Simulation summary

| compound | symmetry | system | functional | remark | result |
|---|---|---|---|---|---|
| WC | P-6m2 | free-standing 2.41 nm thick (0001) film, 17 atomic layers, both faces W-terminated, 300 K, current along [11-20] | PBEsol + non-self-consistent spin-orbit coupling on rescaled r2SCAN geometries | not checked against measurements | ballistic conductance per width (Fermi level shifted by -0.2 eV) 13.0 G₀/nm; ballistic conductance per width (Fermi level shifted by -0.1 eV) 11.3 G₀/nm; ballistic conductance per width (Fermi level shifted by +0.1 eV) 9.90 G₀/nm; ballistic conductance per width (Fermi level shifted by +0.2 eV) 8.91 G₀/nm |
| complexation reaction [MoO2(OH)2(H2O)] + C4H6O5 ⇌ [MoO2(C4H4O5)(H2O)2] + H2O in aqueous medium | - | ligand, in any protonation state: L-malate | ωB97M-V/SMD//B3LYP-D4 with no outer waters | not checked against measurements, and ωB97M-V/SMD's mean absolute error on binding constants is 8.1 log units | log10 of the equilibrium constant at 25 °C 1.4; standard Gibbs energy of reaction at 25 °C -7.9 kJ/mol |
| gaseous LaMe3 | - | name: trimethyllanthanum | ωB97M-V without VV10//ωB97X-D3(BJ) | not checked against measurements | mean static electronic polarizability 14.6 Å³ |
| amorphous InGaZnO4 | - | O atom (neighbours Ga at 1.85 Å (which has 4 O), In at 2.10 Å (5 O), In at 2.14 Å (5 O)), defect-free, quenched sample 4, 1 eV broadening, energy scale calibrated to ZnO's measured peak | r2SCAN with a full core hole | such values missed their lab check; a learned potential made the glass | onset of the O K-edge absorption (where the cross-section reaches 0.25 Mb) 531.98 eV; centroid of the O K-edge absorption (over 528 to 548 eV) 538.19 eV; peak energy of the O K-edge absorption (1st of 2 peaks) 534.6 eV; peak energy of the O K-edge absorption (2nd of 2 peaks) 535.8 eV |
| AlN(0001) surface with three quarters of its outermost Al atoms capped by NH2 and the remainder by NH3 | - | etch step *Al + *NH2 + HF(g) + HF(g) → *Al-F + HF(g) + NH3(g) (HF turning NH2 into NH3, with a second HF as the proton's relay), simulation box with 1.00 nm² in-plane area | RPBE//r2SCAN+rVV10 | not checked against measurements; a higher saddle may lie on the way; the polar slab has an unscreened field; the saddle covers only a later part of the step; the saddle covers only part of the step | reverse barrier (from the adsorbed products) 0.45 eV |
| fcc Cu Σ9 (221)[1-10] symmetrical tilt grain boundary containing Al | - | solute coverage of 1.3 nm⁻² | GGA-PBEsol | the same calculation in r2SCAN missed its lab check; the solute's site lies off the boundary plane | segregation energy from its most stable site in bulk Cu (negative if bound) (most stable site) -0.05 eV |
| a shorted capacitor of wurtzite Al0.67Sc0.33N (0001) between Nb-ended NbN(111) electrodes | - | 8 cation planes thick, ordered alloy with zigzag chains of the rarer cation, rock-salt NbN strained to fit the film, abrupt single-domain model | r2SCAN+rVV10 | not checked against measurements; the electrode is strained by up to 5.0% | out-of-plane electric field in the film (negative if it opposes the polarization) -3.6 MV/cm |
| (-111) facet of monoclinic HfO2 hydroxylated to 2.3 terminal and 2.3 bridging OH sites per nm² | - | band of the Zn-C stretch of CH2 bonded to C and Zn (one mode per cell) at the reacting site after the step O-H* + ZnEt2 → O-ZnEt* + C2H6, computational cell 1.3 nm² in area | rev-vdW-DF2 | not checked against measurements; the product may have lower forms | infrared intensity (per cell, field normal to the surface) 2.1 km/mol |
| palladium silicide (PdSi) | No. 62 | nitrogen displaced off-center from the palladium lattice site | GGA-PBEsol | not checked against measurements | formation energy relative to that of N's most stable site (extreme Pd-rich limit, where a native defect costs no energy) 0.00 eV; formation energy relative to that of N's most stable site (extreme Si-rich limit, where a native defect costs no energy) 0.00 eV; formation energy relative to that of N's most stable site (chemical potentials midway between their two extremes) 0.00 eV |
| metal-ferroelectric-metal stack of (001)-oriented P4mm PbTiO3 and Pt(001) electrodes at zero bias | - | 17 cation planes thick, ending in PbO, fcc Pt strained to fit the film, abrupt single-domain model | LDA on r2SCAN+rVV10 geometries | the same calculation in HSE06 missed its lab check | electron barrier (interface that the polarization points away from) 1.05 eV; electron barrier (interface that the polarization points toward) 0.65 eV; hole barrier (interface that the polarization points away from) 0.59 eV; hole barrier (interface that the polarization points toward) 0.99 eV |
| gas-phase reaction [InMe2(OMe)]2 → 2 InMe2(OMe) | - | - | a collision-limit estimate on r2SCAN-D4//PBE0-D3(BJ) | not checked against measurements | log10 of an upper bound on the high-pressure rate constant in s⁻¹ (200 °C) -2.6; log10 of an upper bound on the high-pressure rate constant in s⁻¹ (300 °C) 1.3; log10 of an upper bound on the high-pressure rate constant in s⁻¹ (400 °C) 4.0 |
| decomposition of surface-bound CH3C(C)O to surface-bound CH2C(C)O and hydrogen adatom on Mo(110) | - | - | r2SCAN+rVV10//rev-vdW-DF2 | the same calculation in rev-vdW-DF2 missed its lab check | activation barrier from the adsorbed reactant 0.56 eV |
| bare RuAl(110) | - | C atom (in C8H12Pt; bonded to H and 2 C, and to Ru of the surface; C-C 1.46 to 1.47 Å, C-surface Ru 2.33 Å) of reacted Pt(MeCp)Me3 (split into C8H12Pt (on Al and Ru), CH3 (on Al and Ru) and H (on Ru)), coverage 1.00 per nm² | PBEsol ΔSCF on r2SCAN+rVV10 geometries | its lab check passed, but had no case like this; other products may be lower | core-level C 1s binding energy (from the Fermi level, calibrated to one measured line) 283.84 eV |
| hydroxylated tetragonal SrTiO3(001), SrO-ended, with 3.3 OH that bridge two Sr and 3.3 lattice OH per nm² | - | surface Ti atom (bonded to 6 O; 3.5 Å below the surface's top heavy atom; one of 4 alike) | PBEsol ΔSCF on r2SCAN+rVV10 geometries | its lab check passed, but had no case like this; the real surface's full reconstruction is left out; the surface is metastable, as it has a lower form; its calibration, in a metal, may not carry over; less sure for a transition metal in a compound | core-level Ti 2p3/2 binding energy (from the vacuum level, calibrated to one measured line) 459.91 eV |
| native copper oxide modeled as Cu2O(100) with 5.6 bridging OH nm⁻² | - | reaction O-H* + MoCl5 → O-MoCl4* + HCl at a full inhibitor layer of butylphosphonic acid (bound by BuPO3H2 + OH* → PC4H10O3* + H2O; 5.6 per nm²), less one molecule per cell,, 1.43 nm² of surface per supercell | rev-vdW-DF2//r2SCAN+rVV10 | not checked against measurements; a surface atom is drawn up, over an unknown barrier; the reference layer relaxed to a lower form | reaction energy (from the separated reactants to the separated products) 1.15 eV |
| one ruthenium atom on free-standing graphene with a double vacancy whose 4 edge atoms are replaced by nitrogen | - | - | r2SCAN+rVV10 | not checked against measurements; leaving the opening costs more | barrier to pass through the sheet from where it lands 0.02 eV |
| interstitial H near the interface of HfO2/SiO2 on Si(001) | - | 1.0 Å into the Si from interface 1, the upper (001) face of Si against SiO2, bonded to 2 Si at charge +1, bonded to 1 Si at charge -1, Fermi level at the VBM of Si, against H2 molecules | HISS | one site in one model; probably a metastable form; not checked against measurements | formation energy (charge 0) 1.69 eV |
| niobium-doped 2H-MoS2 (P63/mmc) at a doping level of 3.7×10²⁰ atoms/cm³ (2% Mo-site substitution) | - | neutral dopants periodically arranged in the layered bulk, cell fixed to the undoped r2SCAN+rVV10 one, spin-orbit interaction omitted | r2SCAN on r2SCAN+rVV10 geometries | the same calculation in HSE06 missed its lab check | calculated change in the band gap (undoped host with as many holes in jellium) 0.004 eV; optical effective mass (undoped host with as many holes in jellium) 0.787 m_e; unscreened plasma energy (undoped host with as many holes in jellium) 0.804 eV |
| gas-phase ion-pair formation e⁻ + W(vinyl)F5 → W(vinyl)F4⁺ + F⁻ + e⁻ | - | - | ωB97M-V//ωB97X-D3(BJ) | not checked against measurements | thermochemical threshold energy at 0 K 9.11 eV |
| Ag | No. 225 | - | PBEsol + Boltzmann transport | - | electron mean free path at 295 K, as ρλ over the phonon-limited resistivity 52.4 nm; current-weighted electron mean free path at 295 K 53.9 nm |
| Zr-N bond-breaking reaction in wet etching of an oxidized zirconium nitride surface (modeled as the cluster Zr(OH)3-NHZr(OH)3) by aqueous OH⁻ | - | microsolvated by 3 additional H2O, c(etchant) = 1 mol/L, bond hydrolysis | ωB97M-V/C-PCM//B3LYP-D4 | this method missed its lab check; includes the metal's uptake of water; the metal may hold too few waters; forms with a further bridge, which can be much lower, were left out | Gibbs energy of the reactant complex relative to the separated reactants (25 °C) -219.6 kJ/mol; Gibbs energy of the product complex relative to the separated reactants (25 °C) -232.8 kJ/mol |
| loss of one CH3CH(CH2)CH3 ligand from Al(CH3CH(CH2)CH3)3Cl* to form Al(CH3CH(CH2)CH3)2Cl* + CH3CH(CH2)CH3* on the aluminum/iridium-terminated IrAl(110) facet | - | - | harmonic transition-state theory on optB88-vdW//rev-vdW-DF2 | the same calculation in rev-vdW-DF2 missed its lab check on barriers; an adsorbate has partly split; the path may not begin at the reactant's pose; DFT didn't follow the whole path | log10 of the backward rate constant in s⁻¹ (300 °C, per site at unit coverages) 0.9 |
| initially bare Si(100), with buckled dimers (p(2×2)), after adsorbing 6.8 Br per nm² | - | removal of one surface atom as SiBr4(g), 1.18 nm² cell | rev-vdW-DF2//r2SCAN+rVV10 | not checked against measurements; an upper bound | removal energy (at the easiest site found, with any ligands taken from the surface) 5.65 eV |
| hydroxylated α-cristobalite SiO2(101) (single silanols, 4.9 OH/nm²) | - | band of the symmetric N-H stretch of NH2 bonded to Hf and N (one mode per cell) at the reacting site after the step O-HfCl3* + N2H4 → O-HfCl2(NHNH2)* + HCl (earlier: HfCl4 binds at O-H and loses Cl as HCl), computational cell 1.6 nm² in area | GGA-PBEsol | the product may have lower forms | mean length of the stretching bonds 1.026 Å |
| vacancy-compensated layered hexagonal GaN (buckling fixed at zero, 6.25 cation% Ca, 2.08% of N sites vacant) | - | stress-free, Ga45Ca3N47 SQS supercell, one configuration | r2SCAN+rVV10 | not checked against measurements | energy relative to the wurtzite phase 403.1 meV per formula unit |
| Au | No. 225 | O bound to a monovacancy, vacancy creation plus O insertion beside 3 Au, H2O dissociating to supply O and give off H2 | r²SCAN | not checked against measurements | solution energy (without zero-point energy) 3.72 eV; solution energy (with zero-point energy) 3.47 eV |
| the reaction CH3NH2* → CH3NH* + H* on Sc/Si-terminated ScSi(010) (axes c < a < b) | - | - | RPBE//rev-vdW-DF2 | - | energy of the transition state relative to the gas-phase reactant 0.53 eV |
| In-Ga-Zn oxide (amorphous, 1:2:1 metal atomic ratio) | - | In atom (bonded to 5 O; 3.83 Å from the defect) at an O vacancy holding one H (charge +1; as H on metal; the missing O was bonded to 1 In and 2 Ga; nearest metals Ga at 1.8 Å, In at 1.9 Å, Ga at 2.2 Å, Ga at 3.6 Å and Ga at 3.7 Å) | HSE06 on r2SCAN geometries | such values missed their lab check, which had only other elements; a learned potential made the glass; includes a lasting rearrangement of the glass | quadrupole coupling C_Q of ¹¹⁵In -188 MHz |
| rhombohedral (R3m) InGaZnO4 in which 6.25% of the Zn is replaced by Si ([Si] = 7.7×10²⁰ cm⁻³) | - | crystalline, Ga and Zn in distinct layers, ordered neutral dopants, lattice constants fixed at pristine r2SCAN values, dopant site symmetry m, SOC neglected | TASK on r2SCAN geometries | not checked against measurements | band velocity relative to the undoped band's (corrected for the array's band folding, at the Fermi surface) 1; spectral weight kept by the unfolded band (at the Fermi surface) 98 %; share of the band on Si (at the Fermi surface) 0.2 %; share of the band on the replaced atom before doping (at the Fermi surface) 0.5 % |
| gas-phase reaction WO2 → WO + O | - | - | a collision-limit estimate on r2SCAN-D4//PBE0-D3(BJ) | not checked against measurements; spin-orbit coupling is treated only roughly; a ground state's spin is unsure | log10 of an upper bound on the high-pressure rate constant in s⁻¹ (200 °C) -61.6; log10 of an upper bound on the high-pressure rate constant in s⁻¹ (300 °C) -48.0; log10 of an upper bound on the high-pressure rate constant in s⁻¹ (400 °C) -38.4 |
| gaseous CuCp(OH2) | - | name: aqua(cyclopentadienyl)copper | ωB97X-D3(BJ) | - | Hirshfeld charge on the Cu atom 0.31 e; Hirshfeld charge on the cyclopentadienyl ligand -0.48 e; Hirshfeld charge on the aqua ligand 0.17 e |
| gaseous TeCl | - | - | ωB97M-V//PBE0-D3(BJ) | spin-orbit coupling is treated only roughly | ground-state spin multiplicity 2 |